First-principles data

[RPBE//rev-vdW-DF2] the reaction H2O* → OH* + H* on Mo(110) precovered with 2.3 (Cp) per nm², 1.75 nm² cell (remark: not checked against measurements): surface reaction energy ΔE, each adsorbate in its own cell = -1.13 eV
[harmonic transition-state theory on optB88-vdW//rev-vdW-DF2] reaction H2O* + O* → 2 OH* on Ni/Si-terminated NiSi(010) (axes b < a < c) (remark: the same calculation in rev-vdW-DF2 missed its lab check on barriers): log10 of the forward rate constant in s⁻¹ at 200 °C, per site at unit coverages = 11.7, log10 of the forward rate constant in s⁻¹ at 300 °C, per site at unit coverages = 11.8, log10 of the forward rate constant in s⁻¹ at 400 °C, per site at unit coverages = 11.9, log10 of the reverse rate constant in s⁻¹ at 300 °C, per site at unit coverages = 6.1
[PBE0-D3(BJ)//ωB97X-D3(BJ)] the gas-phase dissociative electron attachment e⁻ + CClBr2I → CClBrI + Br⁻ (remark: not checked against measurements): reaction threshold energy from thermochemistry at 0 K = -1.13 eV
[transition-state theory on RPBE//r2SCAN+rVV10] Si(001)-(2×1) with SB steps having rebonded edges and H passivation away from the reaction site, reaction SiHCl3(g) → SiHCl2* + Cl* (dissociative adsorption; SiHCl2 goes to the Ge atom and Cl to the Si atom) at two neighbouring rebonded atoms at a step's foot (bare Si and bare Ge), periodic surface cell, 4.73 nm² (remark: r2SCAN+rVV10 missed its lab check on barriers): log10(rate/s⁻¹) per free site from the gas at 1 Torr, 400 °C = -1.9, log10(rate/s⁻¹) per free site from the gas at 1 Torr, 600 °C = -1.1, log10(rate/s⁻¹) per free site from the gas at 1 Torr, 800 °C = -0.5, log10(rate/s⁻¹) per free site from the gas at 1 Torr, 1000 °C = -0.1
[r2SCAN+rVV10] single Mo adatom on Ru(0001) covered by one pseudomorphic Al layer (remark: this method missed its lab check on metal adatoms; functionals disagree on its spin; the added element's arrangement is assumed): Ead, free-atom reference (negative for exothermic adsorption) = -2.868 eV
[DFT-LDA] Sc-doped wurtzite AlN with Sc on 25% of cation sites, (0001) film, -3% biaxial strain, Al₃₆Sc₁₂N₄₈ SQS cell, homogeneous polarization switching via the h-BN-like structure (remark: the same calculation in r2SCAN+rVV10 missed its lab check; real films switch at far lower fields): intrinsic coercive field from max. dE/dP along the path, forward switching = 38.8 MV/cm, theoretical intrinsic coercivity from the steepest slope of the polarization-reversal path, backward = 38.7 MV/cm
[r2SCAN+rVV10//rev-vdW-DF2] the reaction cyclo[CH(SiH2)CHCHCHCH]* → cyclo[CH(SiH)CHCHCHCH]* + H* on Si-terminated MnP-type RhSi(011) (axes b < a < c) (remark: not checked against measurements): surface reaction energy ΔE, each adsorbate in its own cell = 0.16 eV
[rev-vdW-DF2] SiCl2CH3(ads) → SiClCH3(ads) + Cl(ads) on Si-terminated IrSi(011) (axes b < a < c): length of the breaking Si-Cl bond in the transition state = 2.48 Å, ν‡ (magnitude of the imaginary frequency, fixed slab) = 36 cm^-1, Bader charge on the adsorbate in the transition state (net) = 0.14 e, zero-point vibrational energy correction to the forward reaction barrier = -0.01 eV
[PBE0-D3(BJ)//ωB97X-D3(BJ)] gas-phase dissociation SiF3(OPh) → SiF2(OPh) + F (remark: not checked against measurements): BDE at 0 K = 6.74 eV
[ωB97M-V//PBE0-D3(BJ)] the gas-phase reaction AlHMe2 → AlMe2 + H (remark: not checked against measurements): bond strength as the dissociation enthalpy at T = 298 K = 362.8 kJ/mol, reaction free energy at 298 K and 1 bar = 330 kJ/mol, reaction free energy at 500 K and 1 bar = 307 kJ/mol, reaction free energy at 700 K and 1 bar = 283 kJ/mol
[r²SCAN] InAl3P4 (P-43m), Ag on Al's site, an ordered alloy: distance between Ag and its nearest neighbor P in the +1 charge state = 2.45 Å, displacement of Ag from the lattice site in charge state +1 = 0.09 Å, distance between Ag and its nearest neighbor P in the -1 charge state = 2.47 Å, displacement of Ag from the lattice site in charge state -1 = 0.01 Å, distance between Ag and its nearest neighbor P in the -2 charge state = 2.48 Å, displacement of Ag from the lattice site in charge state -2 = 0.01 Å
[a collision-limit estimate on ωB97M-V//PBE0-D3(BJ)] gas-phase reaction InCl2(O2CH) → InCl2 + O2CH (remark: not checked against measurements): log10(k∞,max/s⁻¹) at 200 °C = -24.7, log10(k∞,max/s⁻¹) at 300 °C = -16.9, log10(k∞,max/s⁻¹) at 400 °C = -11.5
[PBE0-D3(BJ)//ωB97X-D3(BJ)] the gas-phase dissociative ionization e⁻ + RuCpMe(CO) → RuCpMe + CO⁺ + 2 e⁻ (remark: not checked against measurements): reaction threshold energy from thermochemistry at 0 K = 16.05 eV
[r2SCAN+rVV10] freestanding (100)-oriented Hf₀.₅Zr₀.₅O₂ thin film 4 cation layers thick, cut from the ferroelectric orthorhombic Pca2_1 phase, spontaneous polarization along c, Hf/Zr/Hf/Zr plane sequence, top and bottom surfaces each with 2 H₂O added per 26 Å² (remark: this method missed its lab check): surface formation energy (mean of both faces, relative to the crystal and free H2O at 0 K) = -0.05 J/m^2, reaction energy per H₂O taken up by the bare film (negative if exothermic) = -1.493 eV
[r2SCAN with semicore states] InGaZnO₄ in a low-density amorphous state at 4.75 g/cm³, O atom (bonded to 1 Ga and 2 Zn at 1.83 to 2.02 Å), quenched structure 6, no defects (remark: such values missed their lab check; a learned potential made the glass): ¹⁷O C_Q = 4.65 MHz
[r2SCAN+rVV10] AlMe2Cl adsorbed on the bare GaP(110) surface, intact molecule, surface coverage 0.80 nm^-2: distortion energy of the surface on adsorption = 0.34 eV, ΔE_def of the adsorbate = 0.77 eV, interaction energy of the strained adsorbate and surface in the distortion/interaction analysis = -2.92 eV, nonlocal vdW term of the adsorption energy = -0.36 eV
[ωB97M-V//ωB97X-D3(BJ)] electron-impact ion-pair formation from gas-phase InHI₂ giving InHI⁺ and I⁻ (remark: not checked against measurements): reaction threshold energy from thermochemistry at 0 K = 6.87 eV
[DD-PBE0 on HSE06 geometries] alpha-quartz silicon dioxide, zirconium-vacancy pair (ZrSi–VO), charge +1, spin 1/2, about C1 symmetry, nucleus: Zr with 3 O at 1.89 Å, part of the defect, 3.03 Å from the atom with the most spin (remark: this charge is never the stable one; the isotropic part lacks core polarization): anisotropic component (A∥ − A_iso)/2 of the ⁹¹Zr hyperfine tensor = -24.3 MHz
[rev-vdW-DF2] HfF on Si-terminated HfSi(210) (b < c < a setting): shortest interfacial Hf–Si bond, adsorbate Hf to surface Si = 2.59 Å, minimum Hf-Hf bond length between adsorbate and surface = 3.15 Å, intra-adsorbate Hf–F bond length = 1.92 Å
[scalar-relativistic CCSD(T)] isolated neutral P–Se diatomic system, lowest-lying state found, measured from the free-atom dissociation limit (remark: not checked against measurements): two-body interaction energy at 1.6 Å separation = 1.764 eV, two-body interaction energy at 1.8 Å separation = -2.432 eV, two-body interaction energy at 2 Å separation = -3.539 eV
[HISS] one F atom replacing one O atom in amorphous In-Ga-Zn oxide (In:Ga:Zn atomic ratio 3:2:1), O site, d(Ga–O) = 1.85, 1.88 Å and d(In–O) = 2.20 Å in the defect-free cell (remark: a learned potential made the glass; not checked against measurements; one site in one model): reaction energy Er for occupying the vacant O site from ½F₂ (charge state going from 0 to +1, electron chemical potential at the CBM, negative if downhill) = -4.83 eV, reaction energy Er for occupying the vacant O site from ½F₂ (charge state going from +2 to +1, electron chemical potential at the CBM, negative if downhill) = -4.88 eV
[r2SCAN-D4//ωB97X-D3(BJ)] process GeH₂F(g) + e⁻ → GeHF(g) + H⁺(g) + 2e⁻ (remark: not checked against measurements): reaction threshold energy from thermochemistry at 0 K = 15.60 eV
[GGA-PBEsol] layered hexagonal (held flat) Al0.75Sc0.25N with Zn on 2.08% of the cation sites and O on 2.08% of the anion sites, stress-free, one quasi-random Al35Sc12ZnN47O cell (remark: not checked against measurements): lattice parameter a = 3.403 Å, c = 4.248 Å
[HSE06 + Boltzmann transport with a constant mean free path] Hf6CoBi2 (P-62m), r2SCAN structure (remark: the same calculation in r2SCAN missed its lab check; so anisotropic that a polycrystal's value can lie far from the mean): effective carrier density derived from the magnitude of the averaged Hall coefficient at 295 K = 0.407 ×10²² cm⁻³
[r2SCAN+rVV10] β-Si3N4(0001) with 6.0 NH2 and 6.0 NH per nm², reaction N-H* + N-SiH2(NHtBu)* → (N)2SiH2* + tBuNH2 (later ligand exchange; following N-H* + SiH2(NHtBu)2 → N-SiH2(NHtBu)* + tBuNH2; the grafted Si is bonded to one NH of the surface), 1.50 nm² cell: ZPVE correction to the activation barrier = 0.02 eV, zero-point energy correction to the reaction energy to the separated products = 0.02 eV
[HSE] Y–Ga co-doped polar o-phase Hf₀.₅Zr₀.₅O₂ (Pca2_1) with Y on 6.25% and Ga on 6.25% of cation sites, compensated by vacancies on 3.12% of O sites, unstressed, disorder represented by a single Hf₁₄Zr₁₄Y₂Ga₂O₆₂ quasirandom cell (remark: not checked against measurements): calculated E_gap (counting any defect levels) = 5.21 eV
[r2SCAN molecular dynamics] clean W(100), one impact of a neutral 15 eV He atom, θ = 0° from the surface normal, impact parameters b1 = 1.16 Å and b2 = 1.63 Å (both top-layer W), T_slab = 0 K, depth = 0 at the topmost host atom, negative above (remark: one trajectory, not a mean): nearest-neighbor distance of the projectile at t = 18.7 fs = 1.48 Å, nearest-neighbor distance of the projectile at t = 23.7 fs = 1.35 Å, nearest-neighbor distance of the projectile at t = 26.7 fs = 1.23 Å, nearest-neighbor distance of the projectile at t = 30.2 fs = 1.41 Å, nearest-neighbor distance of the projectile at t = 43 fs = 1.48 Å, nearest-neighbor distance of the projectile at t = 52.6 fs = 2.82 Å
[DD-RSH-CAM] ceria (CeO2) (Fm-3m), Mo on Ce's site (remark: this charge state isn't settled): distance between Mo and its nearest neighbor O in the +3 charge state = 1.77 Å, displacement of Mo from the lattice site in charge state +3 = 0.07 Å
[HISS] interstitial hydrogen near the SiO₂-on-Si₀.₇₅Ge₀.₂₅(001) interface, Si₀.₇₅Ge₀.₂₅ strained to Si, 2.0 Å into the amorphous SiO2 from interface 2, bonded to 1 O at charge +1, bonded to 1 H at charge -1, Fermi level at the VBM of Si0.75Ge0.25, against H2 molecules (remark: one site in one model; the defect moves or rebonds away from this site; not checked against measurements): formation energy for a defect charge of 0 = 1.42 eV
[RPBE] the asymmetric 43.2° grain boundary (5 -8 4)/(-10 -2 1) (Σ35) in CsCl-type NiAl (remark: not checked against measurements; may depend on the cell's size): excess energy of the grain boundary per unit area = 1.01 J/m^2
[B2GP-PLYP-D3(BJ)//ωB97X-D3(BJ)] gas-phase electron-impact dissociative ionization e + HSO₂ → S(O)H⁺ + O + 2e (remark: not checked against measurements): reaction threshold energy from thermochemistry at 0 K = 13.73 eV
[HSE06 on r2SCAN geometries] amorphous indium zinc oxide with an atomic In:Zn ratio of 1:2, Zn atom (bonded to 5 O; 3.29 Å from the defect) at interstitial H (charge +1; as a hydroxyl; nearest metals Zn at 2.5 Å, Zn at 2.6 Å, In at 2.6 Å, In at 2.6 Å and Zn at 2.8 Å) (remark: such values missed their lab check; a learned potential made the glass): ⁶⁷Zn NMR quadrupolar coupling parameter C_Q = -18.1 MHz